- B4 Ga1 P5 (space group R3m), -0.5% (0001) biaxial strain: PET-OMat-S (machine-learned potential) strain energy 0.528 meV/atom, mean biaxial stress (tension positive) -1.334 GPa